Calculated properties

## cubic diamond (C), Ge-vacancy complex (Ge_C–V_C)
HSE06 hybrid DFT results
association energy for EF at the VBM (positive means attraction): 5.23 eV
association energy for EF at midgap (positive means attraction): 6.18 eV
association energy for EF at the CBM (positive means attraction): 8.21 eV
association energy for neutral defects (positive means attraction): 5.86 eV

## InGaZnO4, Fe migration by the interstitial mechanism, ordered crystalline, charge +3, unpaired electrons: 5
HSE06 hybrid DFT results
remark: this method missed its lab check
Em along [0 1 0]: 1.17 eV

## YMoC2 (space group Pnma), neutral Mo-site vacancy (V_Mo), Mo-rich
r2SCAN meta-GGA results
defect formation energy (no ionic relaxation): 6.72 eV
ΔM_net: 0.0 μ_B

## LiNdTi2O6(010) (space group Pmc21), terminated by 2 O over O and Li
r2SCAN meta-GGA results
remark: 4f levels left out
calculated surface bandgap Eg: 3.30 eV